Relaxed structures from a DFT study of a Si dangling bond (backed by two Si and one Ge) near the interface of HfO2/SiO2 on Si0.5Ge0.5(001) strained to Si

They can include metastable forms and reference structures, such as a clean host or a free molecule. Learned potentials proposed many of the starting structures, and made any amorphous part.

A reaction's end (Ge40H4Hf33O130Si82, charge +1, net moment 1 μB), relaxed in r2SCAN:
289
Lattice="10.8885 0 0 0 10.8885 0 1.0953 -0.3708 38.3968" pbc="T T T"
O 2.859 2.725 0.023
Si 4.045 3.841 0.148
O 8.327 8.101 0.073
Si 9.473 9.251 0.127
Si 1.982 7.027 0.222
Si 4.052 9.415 0.212
Si 1.603 1.718 0.254
Si 7.225 6.941 0.334
Si 7.497 1.785 0.409
Si 9.135 3.596 0.422
Si 0.218 8.084 1.429
Si 2.845 0.068 1.484
Si 5.66 2.727 1.533
Ge 5.616 8.203 1.525
Si 8.487 0.022 1.563
Si 3.035 5.464 1.571
Ge 0.083 2.774 1.672
Si 8.323 5.384 1.675
Si 4.269 1.355 2.892
Si 9.778 6.765 2.921
Ge 1.554 9.491 2.869
Ge 7.03 9.576 2.931
Ge 1.565 4.171 2.967
Ge 4.328 6.818 3.012
Ge 9.762 1.295 3.097
Ge 6.941 4.064 3.053
Si 5.595 -0.003 4.333
Si 2.932 2.717 4.295
Si 8.4 8.143 4.287
Si 8.369 2.71 4.421
Si 0.18 5.464 4.401
Si 2.934 8.2 4.355
Ge 0.272 10.813 4.447
Ge 5.646 5.46 4.491
Ge 6.99 1.324 5.747
Ge 1.584 6.816 5.746
Ge 1.636 1.38 5.791
Ge 4.203 4.064 5.786
Si 9.739 4.072 5.782
Ge 7.082 6.847 5.812
Si 4.29 9.524 5.765
Ge 9.691 9.475 5.777
Si 2.971 -0.01 7.19
Si 8.366 -0.007 7.171
Ge 5.63 2.707 7.18
Si 11.082 2.705 7.174
Si 8.412 5.424 7.194
Si 2.916 5.476 7.196
Ge 11.091 8.138 7.214
Si 5.633 8.167 7.186
Si 9.725 1.335 8.543
Ge 4.287 1.351 8.626
Ge 1.572 4.084 8.562
Ge 7.012 4.085 8.584
Si 4.295 6.787 8.578
Ge 9.715 6.783 8.64
Ge 1.589 9.534 8.597
Ge 7.037 9.507 8.577
Si 8.378 2.677 9.939
Ge 5.702 -0.004 10.041
Si 11.013 -0.046 9.959
Si 2.964 2.784 9.993
Si 5.616 5.417 9.993
Si 2.971 8.153 9.976
Si 8.372 8.167 10.043
Ge 11.107 5.418 10.058
Ge 1.553 1.353 11.216
Ge 9.627 4.059 11.386
Ge 1.626 6.827 11.421
Ge 6.976 6.78 11.387
Ge 4.327 9.488 11.415
Si 9.709 9.511 11.447
Ge 7.114 1.349 11.463
Si 4.329 4.069 11.45
Si 2.906 0.059 12.64
Ge 11.028 2.605 12.685
Si 5.704 2.69 12.841
Si 8.307 5.446 12.829
Si 3.037 5.506 12.822
Si 11.082 8.155 12.803
Si 8.358 -0.097 12.935
Ge 5.698 8.154 12.934
Ge 1.482 4.135 13.929
Si 4.529 1 14.022
Ge 1.648 9.556 14.039
Si 9.676 6.836 14.167
Ge 9.758 1.27 14.264
Ge 6.975 4.092 14.324
Ge 4.211 6.893 14.399
Ge 6.981 9.55 14.509
H 3.822 2.271 14.82
Si 2.458 2.704 15.449
Si 10.876 5.248 15.355
Si 0.586 0.167 15.488
Si 8.717 2.963 15.52
Si 3.346 8.856 15.559
Si 5.845 5.764 15.665
O 1.688 1.347 15.818
Si 8.244 7.861 15.774
Si 5.138 10.513 15.815
O 9.842 4.091 15.945
O 7.073 6.759 16.064
H 0.792 5.848 16.439
O 2.948 3.436 16.776
O 8.195 2.212 16.86
O 11.251 10.314 16.923
O 2.501 8.686 16.989
O 5.12 5.413 17.074
O 8.941 8.1 17.245
Si 1.321 9.384 17.88
O 6.468 3.551 18.22
O 10.036 5.939 18.302
Si 7.86 2.735 18.362
Si 2.568 3.425 18.36
O 1.05 4.011 18.464
Si 5.324 4.659 18.485
Si 9.8 7.53 18.518
O 11.24 8.27 18.535
O 9.216 3.512 18.839
O 2.674 1.916 18.89
O 3.833 4.23 18.997
Si 10.481 4.54 19.013
O 2.01 10.267 19.041
O 7.462 1.519 19.312
O 5.971 5.585 19.635
Si 2.094 0.773 19.87
O 9.018 7.771 19.942
O 0.587 1.28 20.221
O 6.681 10.085 20.312
Si 7.55 0.554 20.593
O 10.707 4.813 20.571
O 9.148 0.268 20.759
O 2.967 0.61 21.208
Si 6.404 5.203 21.157
Si 10.406 1.044 21.386
O 7.842 4.534 21.418
Si 9.212 8.01 21.547
Hf 6.012 8.822 21.65
O 5.297 4.167 21.768
O 6.402 6.68 21.844
O 10.393 8.964 21.898
O 7.103 1.22 21.985
O 3.271 5.771 21.991
O 10.053 2.434 22.219
Hf 9.72 4.476 22.188
O 4.161 8.246 22.206
O 9.326 6.6 22.399
O 7.877 8.597 22.379
O 2.866 3.157 22.501
Si 3.904 4.38 22.528
O 1.565 7.706 22.48
O 11.053 0.29 22.668
Si 3.031 7.198 22.699
O 5.4 10.301 22.909
Hf 3.173 1.048 23.13
Hf 0.708 9.243 23.45
O 11.311 4.83 23.48
O 2.597 9.969 23.615
Hf 7.602 6.665 23.669
Hf 6.598 0.864 23.873
O 4.924 1.979 23.92
O 1.606 1.823 24.063
O 6.491 5.03 24.143
O 3.857 4.618 24.183
Hf 10.453 1.549 24.291
O 8.429 2.004 24.332
O 8.879 4.886 24.277
O 3.366 7.223 24.374
O 5.898 7.638 24.368
Hf 1.863 3.84 24.505
Hf 4.452 9.21 24.457
O 11.484 7.839 24.989
Hf 10.453 6.046 25.069
O 8.756 7.471 25.12
O 10.652 10.61 25.062
O 6.24 10.16 25.221
Hf 7.521 3.623 25.34
Hf 5.06 5.94 25.31
O 3.736 0.348 25.382
O 11.017 3.086 25.587
O 1.401 5.491 25.8
O 6.604 1.684 25.879
Hf 4.564 2.213 26.056
O 2.737 3.019 26.227
O 5.608 4.025 26.253
Hf 2.177 7.328 26.337
O 3.737 8.784 26.359
O 6.724 6.279 26.647
O 3.782 6.036 26.835
O 9.808 6 26.939
O 8.623 9.778 26.854
Hf 6.836 -0.241 27.088
Hf 8.318 7.596 27.114
Hf 10.541 10.427 27.115
O 1.475 0.783 27.174
O 8.017 3.764 27.232
O 1.3 9.126 27.196
Hf 3.039 10.483 27.231
O 9.945 1.46 27.357
Hf 0.958 2.722 27.481
O 4.713 0.892 27.679
O 6.519 8.814 27.882
Hf 6.529 4.921 28.215
O 1.963 6.908 28.398
O 9.992 7.949 28.351
O 7.289 1.135 28.519
O 10.41 3.918 28.53
O 2.262 3.795 28.645
Hf 8.897 2.5 28.7
O 4.926 3.663 28.769
Hf 3.396 5.477 28.813
O 8.041 6.176 28.877
Hf 9.973 5.858 29.077
O 5.244 6.386 29.172
O 2.789 9.723 29.191
O 10.64 10.338 29.2
Hf 0.853 8.516 29.302
Hf 5.621 1.883 29.525
O 0.948 1.869 29.673
O 7.317 3.472 29.728
Hf 5.793 8.323 29.712
O 5.433 10.476 29.978
O 3.755 1.504 30.224
O 11.087 6.94 30.444
Hf 2.383 2.968 30.52
O 9.297 1.882 30.598
O 2.934 5.114 30.705
O 7.407 8.197 30.694
Hf 3.631 10.359 30.838
Hf 10.921 0.493 30.906
O 9.556 4.665 31.064
O 4.427 8.463 31.211
O 0.94 9.362 31.212
O 5.875 2.502 31.563
Hf 7.95 3.24 31.714
O 1.971 0.856 31.926
O 1.08 3.69 31.97
Si 10.6 4.501 32.275
Si 7.732 8.404 32.261
O 3.524 3.379 32.396
O 7.1 4.925 32.403
O 9.192 7.846 32.54
Hf 11.183 7.865 32.456
O 9.903 0.091 32.6
O 2.414 7.212 32.584
O 7.478 9.953 32.628
Si 4.854 2.599 32.834
Hf 2.534 5.183 32.771
O 11.254 5.81 32.947
O 7.827 1.708 32.961
O 3.24 9.835 33.02
O 6.522 7.59 33.082
Si 8.428 0.244 33.235
O 4.285 1.119 33.22
Si 2.774 0.472 33.309
O 4.747 5.94 33.265
Hf 4.08 7.949 33.271
O 9.79 3.572 33.376
Si 6.396 5.937 33.41
O 5.461 3.318 34.171
O 11.227 8.709 34.26
O 1.949 0.769 34.631
O 2.457 5.185 34.74
O 7.207 5.836 34.83
O 8.285 0.054 34.862
Si 10.007 3.423 35.031
O 3.444 7.607 35.142
O 11.529 2.871 35.395
O 8.813 2.502 35.585
O 9.671 4.904 35.574
O 9.286 7.457 35.582
Si 1.979 1.947 35.749
O 3.509 2.535 35.665
Si 5.135 2.79 35.69
Si 2.469 6.44 35.749
Si 10.787 8.124 35.684
O 6.217 1.562 35.839
Si 8.518 6.043 35.772
Si 7.829 1.233 35.862
O 11.854 6.97 36.071
O 10.84 9.204 36.939
O 5.469 3.784 36.951
O 1.89 1.242 37.214
O 2.9 5.861 37.218
O 7.917 5.941 37.286
O 8.158 0.762 37.369
H 5.753 9.592 37.368
H 10.719 3.658 37.498
O 4.029 7.921 38.212

A reaction's end (Ge40H4Hf33O130Si82, charge +1, net moment 1 μB), relaxed in r2SCAN:
289
Lattice="10.8885 0 0 0 10.8885 0 1.0953 -0.3708 38.3968" pbc="T T T"
O 2.846 2.743 0.03
O 8.312 8.12 0.076
Si 9.463 9.266 0.13
Si 4.035 3.856 0.153
Si 1.971 7.042 0.228
Si 4.037 9.433 0.219
Si 1.592 1.733 0.262
Si 7.213 6.957 0.337
Si 7.485 1.8 0.416
Si 9.121 3.613 0.429
Si 0.205 8.1 1.435
Si 2.832 0.085 1.494
Si 5.647 2.742 1.541
Ge 5.603 8.22 1.528
Si 8.475 0.037 1.569
Si 3.023 5.48 1.577
Ge 0.07 2.79 1.677
Si 8.309 5.402 1.681
Si 4.252 1.375 2.905
Si 9.762 6.785 2.93
Ge 1.537 9.51 2.878
Ge 7.014 9.596 2.938
Ge 1.55 4.19 2.974
Ge 4.312 6.838 3.019
Ge 9.746 1.314 3.104
Ge 6.925 4.083 3.06
Si 5.581 0.019 4.344
Si 2.913 2.737 4.308
Si 8.382 8.163 4.296
Si 8.353 2.731 4.428
Si 0.165 5.483 4.409
Si 2.919 8.22 4.363
Ge 5.628 5.481 4.498
Ge 0.254 10.833 4.454
Ge 6.975 1.349 5.76
Ge 1.61 1.403 5.804
Ge 4.187 4.086 5.796
Si 9.719 4.094 5.792
Ge 1.567 6.836 5.755
Ge 7.062 6.869 5.822
Si 4.271 9.549 5.774
Ge 9.673 9.496 5.786
Si 2.949 0.014 7.199
Si 8.351 0.017 7.183
Ge 5.616 2.734 7.194
Si 11.055 2.728 7.192
Si 8.39 5.445 7.204
Si 2.898 5.496 7.206
Si 5.613 8.193 7.195
Ge 11.073 8.159 7.221
Ge 4.264 1.379 8.633
Si 9.695 1.362 8.571
Ge 1.551 4.107 8.575
Ge 6.996 4.11 8.607
Si 4.274 6.814 8.585
Ge 9.695 6.804 8.646
Ge 7.018 9.536 8.587
Ge 1.567 9.557 8.606
Ge 5.677 0.025 10.048
Si 11.002 -0.017 9.973
Si 8.342 2.696 9.983
Si 2.943 2.808 10.008
Si 5.596 5.453 10.004
Si 2.945 8.173 9.984
Si 8.356 8.196 10.047
Ge 11.081 5.438 10.069
Ge 1.546 1.368 11.241
Ge 9.624 4.069 11.412
Ge 6.972 6.805 11.398
Ge 1.592 6.855 11.431
Ge 4.301 9.514 11.412
Ge 7.035 1.39 11.507
Si 4.3 4.118 11.456
Si 9.685 9.543 11.45
Si 2.923 0.086 12.663
Ge 11.049 2.64 12.722
Si 2.973 5.513 12.832
Si 8.3 5.463 12.841
Si 11.055 8.188 12.813
Si 8.337 -0.052 12.926
Si 5.624 2.748 12.891
Ge 5.671 8.173 12.924
Ge 1.552 4.078 14.024
Ge 1.616 9.604 14.045
Si 4.245 1.315 14.166
Si 9.697 6.82 14.174
Ge 9.746 1.285 14.261
Ge 6.964 4.117 14.332
Ge 4.205 6.882 14.382
Ge 7.033 9.523 14.487
Si 2.638 2.514 15.387
Si 10.902 5.223 15.368
Si 0.545 0.187 15.532
Si 8.705 2.97 15.517
Si 3.263 8.792 15.547
Si 5.057 10.445 15.531
Si 5.837 5.773 15.673
Si 8.265 7.83 15.784
O 1.565 1.399 15.917
O 9.819 4.104 15.95
O 7.056 6.778 16.072
H 0.771 5.871 16.458
O 3.095 3.306 16.725
O 8.181 2.195 16.846
H 5.306 0.036 16.919
O 11.211 10.265 16.934
O 2.496 8.68 17.012
O 5.112 5.436 17.081
O 8.955 8.062 17.255
Si 1.298 9.365 17.898
O 6.501 3.577 18.201
Si 2.613 3.364 18.278
O 10.055 5.895 18.315
Si 7.872 2.726 18.352
O 1.09 3.967 18.374
Si 5.327 4.654 18.476
Si 9.812 7.483 18.528
O 11.248 8.228 18.553
O 9.254 3.461 18.817
O 2.696 1.875 18.874
O 3.843 4.192 18.965
Si 10.532 4.481 18.979
O 1.984 10.249 19.056
O 7.44 1.52 19.306
O 5.958 5.578 19.638
Si 2.096 0.764 19.871
O 9.02 7.737 19.944
O 0.599 1.295 20.227
O 6.69 10.077 20.308
O 10.766 4.731 20.543
Si 7.554 0.551 20.587
O 9.156 0.277 20.736
Si 6.419 5.193 21.149
O 2.972 0.596 21.207
Si 10.41 1.044 21.383
O 7.865 4.532 21.391
Si 9.226 7.997 21.543
Hf 6.027 8.811 21.651
O 5.319 4.155 21.774
O 6.42 6.669 21.841
O 10.409 8.953 21.879
O 7.113 1.209 21.984
O 3.29 5.76 21.988
O 10.053 2.427 22.226
Hf 9.75 4.472 22.16
O 4.175 8.235 22.196
O 9.35 6.586 22.393
O 7.895 8.585 22.376
O 2.883 3.147 22.501
Si 3.922 4.369 22.527
O 1.579 7.695 22.472
O 11.049 0.28 22.663
Si 3.045 7.188 22.692
O 5.414 10.289 22.908
Hf 3.183 1.04 23.129
Hf 0.719 9.233 23.44
O 11.324 4.822 23.469
O 2.607 9.959 23.61
Hf 7.617 6.65 23.663
Hf 6.608 0.855 23.874
O 4.936 1.97 23.918
O 1.613 1.814 24.055
O 6.503 5.021 24.143
O 3.869 4.609 24.181
Hf 10.46 1.54 24.288
O 8.436 1.989 24.335
O 8.892 4.872 24.269
O 3.378 7.216 24.368
O 5.911 7.629 24.359
Hf 1.874 3.83 24.499
Hf 4.463 9.201 24.455
O 11.493 7.83 24.979
Hf 10.462 6.035 25.062
O 8.766 7.46 25.114
O 10.663 10.602 25.059
O 6.246 10.152 25.222
Hf 7.533 3.614 25.337
Hf 5.071 5.934 25.308
O 3.742 0.343 25.377
O 11.027 3.08 25.582
O 1.411 5.483 25.792
O 6.612 1.677 25.879
Hf 4.573 2.208 26.054
O 2.744 3.012 26.223
O 5.618 4.02 26.252
Hf 2.184 7.321 26.332
O 3.744 8.777 26.355
O 6.731 6.276 26.645
O 3.79 6.031 26.831
O 8.63 9.772 26.849
O 9.819 5.996 26.935
Hf 6.845 -0.245 27.088
Hf 8.327 7.59 27.11
Hf 10.549 10.423 27.112
O 1.482 0.779 27.173
O 8.026 3.76 27.23
O 1.307 9.121 27.191
Hf 3.046 10.478 27.227
O 9.951 1.456 27.354
Hf 0.965 2.718 27.479
O 4.718 0.888 27.677
O 6.526 8.812 27.883
Hf 6.537 4.917 28.213
O 10.001 7.945 28.346
O 1.967 6.902 28.393
O 7.295 1.132 28.52
O 10.417 3.914 28.528
O 2.269 3.791 28.642
Hf 8.904 2.496 28.699
O 4.933 3.662 28.769
Hf 3.403 5.473 28.811
O 8.05 6.172 28.872
Hf 9.982 5.856 29.074
O 5.251 6.385 29.171
O 2.796 9.719 29.187
O 10.647 10.335 29.197
Hf 0.861 8.513 29.299
Hf 5.626 1.88 29.526
O 0.952 1.867 29.672
O 7.324 3.47 29.727
Hf 5.797 8.322 29.711
O 5.436 10.476 29.979
O 3.759 1.504 30.224
O 11.093 6.94 30.442
Hf 2.386 2.967 30.52
O 9.303 1.881 30.598
O 2.935 5.114 30.702
O 7.411 8.199 30.694
Hf 3.633 10.358 30.837
Hf 10.926 0.491 30.905
O 9.561 4.665 31.063
O 4.43 8.464 31.211
O 0.949 9.363 31.21
O 5.879 2.503 31.564
Hf 7.955 3.242 31.713
O 1.974 0.858 31.927
O 1.084 3.691 31.971
Si 10.604 4.503 32.276
Si 7.737 8.405 32.262
O 3.528 3.382 32.394
O 7.104 4.926 32.404
O 9.197 7.846 32.538
Hf 11.188 7.868 32.456
O 9.908 0.091 32.6
O 2.418 7.214 32.584
O 7.484 9.954 32.632
Si 4.858 2.602 32.836
Hf 2.538 5.186 32.772
O 11.258 5.813 32.946
O 7.833 1.709 32.96
O 3.245 9.839 33.02
O 6.526 7.591 33.081
Si 8.434 0.246 33.238
O 4.288 1.123 33.224
Si 2.777 0.475 33.31
O 4.75 5.942 33.265
Hf 4.084 7.952 33.272
O 9.792 3.578 33.378
Si 6.399 5.938 33.41
O 5.461 3.324 34.173
O 11.227 8.713 34.26
O 1.952 0.774 34.632
O 2.459 5.192 34.741
O 7.208 5.839 34.831
O 8.288 0.061 34.866
Si 10.007 3.429 35.033
O 3.446 7.612 35.142
O 11.53 2.876 35.397
O 8.814 2.509 35.586
O 9.671 4.91 35.577
O 9.286 7.463 35.583
O 3.508 2.539 35.668
Si 5.134 2.797 35.693
Si 10.787 8.131 35.685
O 6.217 1.57 35.84
Si 1.978 1.951 35.751
Si 8.518 6.05 35.775
Si 2.469 6.448 35.751
Si 7.83 1.241 35.864
O 11.855 6.979 36.072
O 10.836 9.212 36.941
O 5.464 3.791 36.955
O 1.886 1.25 37.217
O 2.897 5.873 37.222
O 7.914 5.952 37.288
O 8.154 0.774 37.374
H 5.738 9.612 37.376
H 10.704 3.674 37.504
O 4.012 7.94 38.217

A reaction's end (Ge40H4Hf33O130Si82, charge +1, net moment 1 μB), relaxed in r2SCAN:
289
Lattice="10.8885 0 0 0 10.8885 0 1.0953 -0.3708 38.3968" pbc="T T T"
O 2.809 2.768 0.024
Si 4.003 3.874 0.144
O 8.271 8.147 0.063
Si 9.431 9.284 0.115
Si 1.936 7.059 0.22
Si 3.994 9.454 0.197
Si 1.56 1.751 0.254
Si 7.182 6.975 0.321
Si 7.454 1.82 0.406
Si 9.085 3.636 0.414
Si 0.166 8.116 1.422
Si 2.797 0.105 1.482
Si 5.613 2.761 1.528
Ge 5.561 8.239 1.5
Si 8.444 0.059 1.554
Si 2.991 5.501 1.567
Ge 10.92 2.812 1.66
Si 8.274 5.423 1.668
Si 4.211 1.399 2.887
Si 9.72 6.81 2.915
Ge 1.493 9.534 2.86
Ge 6.967 9.622 2.907
Ge 6.884 4.11 3.044
Ge 1.507 4.215 2.954
Ge 4.274 6.867 3.003
Ge 9.706 1.341 3.09
Si 5.536 0.041 4.321
Si 2.868 2.762 4.284
Si 2.874 8.246 4.344
Si 8.33 8.192 4.266
Ge 0.21 -0.03 4.438
Si 8.31 2.757 4.41
Si 11.01 5.507 4.388
Ge 5.586 5.509 4.48
Ge 6.924 1.375 5.733
Ge 1.52 6.863 5.733
Ge 1.563 1.435 5.782
Ge 4.138 4.113 5.77
Si 9.673 4.125 5.771
Ge 7.013 6.909 5.797
Ge 9.614 9.526 5.757
Si 4.22 9.58 5.753
Si 2.896 0.045 7.177
Si 8.297 0.048 7.157
Ge 5.561 2.758 7.166
Si 11.009 2.76 7.169
Si 2.849 5.522 7.181
Si 8.34 5.486 7.171
Si 5.559 8.226 7.173
Ge 11.008 8.183 7.185
Si 9.639 1.397 8.537
Ge 4.206 1.412 8.611
Ge 1.502 4.139 8.556
Ge 6.937 4.156 8.557
Si 4.218 6.843 8.557
Ge 9.642 6.832 8.625
Ge 1.489 9.591 8.563
Ge 6.959 9.574 8.564
Si 10.934 0.017 9.943
Si 8.295 2.762 9.922
Si 2.854 8.195 9.926
Ge 5.618 0.064 10.028
Si 2.887 2.838 9.991
Si 5.537 5.476 9.973
Ge 11.03 5.471 10.049
Si 8.297 8.229 10.014
Ge 1.482 1.394 11.214
Ge 4.193 9.544 11.341
Ge 6.966 1.499 11.441
Ge 9.574 4.1 11.391
Si 4.237 4.158 11.441
Ge 6.932 6.815 11.355
Ge 1.525 6.897 11.415
Si 9.614 9.578 11.42
Si 2.865 0.124 12.633
Ge 10.986 2.655 12.704
Si 8.269 0.057 12.839
Si 2.903 5.544 12.815
Si 8.258 5.494 12.82
Ge 5.52 8.124 12.821
Si 10.997 8.243 12.799
Si 5.561 2.806 12.893
Ge 1.506 4.081 14.012
Ge 1.572 9.643 14.026
Si 4.22 1.303 14.14
Ge 6.471 9.931 14.079
Si 9.662 6.845 14.152
Ge 9.686 1.303 14.262
Ge 6.931 4.177 14.334
Ge 4.108 6.91 14.391
Si 10.871 5.245 15.347
Si 2.618 2.512 15.361
Si 0.504 0.201 15.537
Si 8.667 3.006 15.517
Si 3.256 8.886 15.526
H 8.087 9.269 15.544
Si 5.835 5.891 15.64
Si 4.999 10.6 15.782
O 1.518 1.425 15.911
O 9.772 4.15 15.943
O 6.941 7.067 15.904
Si 8.372 7.834 15.877
H 0.727 5.905 16.439
O 3.136 3.281 16.692
O 8.201 2.205 16.849
O 11.179 10.266 16.936
O 2.46 8.694 16.974
O 5.245 5.505 17.096
O 8.985 7.848 17.372
Si 1.292 9.375 17.893
O 6.596 3.61 18.239
Si 2.705 3.331 18.26
Si 7.935 2.709 18.372
O 1.178 3.906 18.392
O 10.205 5.825 18.418
Si 5.414 4.683 18.474
Si 9.903 7.392 18.627
O 11.281 8.232 18.593
O 9.344 3.393 18.837
O 2.805 1.854 18.88
O 3.927 4.191 18.915
Si 10.636 4.388 19.036
O 1.992 10.264 19.039
O 7.485 1.501 19.316
O 5.998 5.598 19.666
Si 2.157 0.762 19.87
O 9.089 7.652 20.021
O 0.674 1.33 20.243
O 6.776 10.04 20.322
Si 7.625 0.525 20.591
O 10.857 4.611 20.606
O 9.234 0.271 20.724
O 3.028 0.563 21.206
Si 6.461 5.178 21.167
Si 10.48 1.036 21.388
O 7.912 4.518 21.395
Si 9.272 7.959 21.609
Hf 6.079 8.784 21.659
O 5.359 4.136 21.78
O 6.466 6.644 21.877
O 10.433 8.944 21.926
O 7.185 1.172 21.995
O 3.325 5.736 21.998
Hf 9.783 4.436 22.193
O 4.225 8.207 22.209
O 10.086 2.392 22.259
O 7.932 8.548 22.419
O 2.921 3.121 22.499
Si 3.958 4.343 22.532
O 9.408 6.555 22.464
O 1.623 7.683 22.473
O 11.132 0.267 22.659
Si 3.085 7.167 22.699
O 5.468 10.257 22.912
Hf 3.217 1.02 23.128
O 11.357 4.798 23.492
Hf 0.769 9.218 23.458
O 2.66 9.937 23.616
Hf 7.644 6.621 23.701
Hf 6.65 0.829 23.879
O 4.974 1.939 23.915
O 1.657 1.798 24.073
O 3.903 4.577 24.189
O 6.531 4.987 24.159
Hf 10.5 1.518 24.294
O 8.922 4.84 24.303
O 8.473 1.962 24.356
O 3.412 7.189 24.376
O 5.942 7.6 24.39
Hf 1.909 3.811 24.516
Hf 4.503 9.176 24.463
O 11.532 7.809 24.987
Hf 10.492 6.018 25.074
O 8.799 7.444 25.138
O 10.696 10.576 25.059
O 6.278 10.131 25.231
Hf 5.096 5.904 25.322
O 3.773 0.324 25.387
Hf 7.562 3.585 25.356
O 11.058 3.054 25.591
O 1.44 5.462 25.81
O 6.639 1.652 25.888
Hf 4.6 2.184 26.053
O 2.775 2.994 26.24
O 5.644 3.994 26.271
Hf 2.215 7.302 26.344
O 3.77 8.76 26.362
O 6.759 6.253 26.655
O 3.818 6.01 26.844
O 9.849 5.977 26.949
O 8.655 9.755 26.859
Hf 6.873 -0.261 27.097
Hf 8.352 7.573 27.126
Hf 10.574 10.404 27.117
O 1.504 0.759 27.176
O 8.05 3.741 27.248
O 1.331 9.103 27.198
Hf 3.07 10.462 27.231
O 9.972 1.436 27.361
Hf 0.988 2.698 27.489
O 4.738 0.878 27.686
O 6.545 8.797 27.889
Hf 6.559 4.901 28.226
O 1.996 6.888 28.404
O 10.024 7.93 28.356
O 7.314 1.114 28.532
O 10.44 3.893 28.538
Hf 8.926 2.476 28.709
O 2.286 3.775 28.653
O 4.949 3.656 28.789
Hf 3.429 5.453 28.824
O 8.074 6.155 28.883
Hf 10.006 5.835 29.081
O 5.273 6.372 29.182
O 2.816 9.706 29.192
O 10.667 10.319 29.201
Hf 0.884 8.496 29.305
Hf 5.64 1.866 29.531
O 0.966 1.848 29.675
O 7.341 3.449 29.734
Hf 5.806 8.313 29.714
O 5.45 10.467 29.988
O 3.772 1.493 30.23
O 11.115 6.923 30.448
Hf 2.395 2.952 30.527
O 9.32 1.867 30.61
O 2.945 5.102 30.711
O 7.423 8.191 30.692
Hf 3.646 10.349 30.843
Hf 10.938 0.474 30.911
O 9.569 4.656 31.06
O 4.438 8.453 31.216
O 0.961 9.349 31.215
O 5.886 2.493 31.569
Hf 7.964 3.229 31.718
O 1.984 0.847 31.928
O 1.088 3.678 31.975
Si 10.609 4.493 32.274
Si 7.743 8.39 32.261
O 3.529 3.367 32.4
O 7.105 4.914 32.397
O 9.201 7.826 32.537
Hf 11.194 7.854 32.456
O 9.914 0.075 32.605
O 2.421 7.204 32.587
O 7.491 9.937 32.637
Si 4.862 2.592 32.836
Hf 2.542 5.175 32.775
O 7.837 1.693 32.96
O 11.262 5.8 32.95
O 3.252 9.829 33.027
O 6.527 7.577 33.074
Si 8.439 0.231 33.24
O 4.295 1.113 33.23
Si 2.784 0.465 33.314
O 4.748 5.93 33.262
Hf 4.087 7.942 33.272
O 9.784 3.571 33.371
Si 6.397 5.925 33.402
O 5.46 3.323 34.171
O 11.224 8.714 34.253
O 1.947 0.768 34.628
O 2.454 5.186 34.745
O 7.203 5.828 34.823
O 8.283 0.055 34.869
Si 9.996 3.426 35.027
O 3.444 7.605 35.142
O 11.517 2.873 35.387
O 8.798 2.511 35.579
O 9.665 4.909 35.569
O 9.278 7.462 35.572
Si 1.967 1.951 35.741
O 3.497 2.538 35.66
Si 5.122 2.798 35.687
Si 2.46 6.447 35.748
Si 10.777 8.134 35.676
O 6.203 1.568 35.836
Si 8.511 6.048 35.765
Si 7.815 1.241 35.856
O 11.846 6.983 36.066
O 5.445 3.797 36.947
O 10.816 9.22 36.927
O 1.864 1.254 37.208
O 2.877 5.874 37.223
O 7.901 5.955 37.276
O 8.134 0.78 37.369
H 5.687 9.635 37.351
H 10.67 3.697 37.49
O 3.963 7.964 38.203
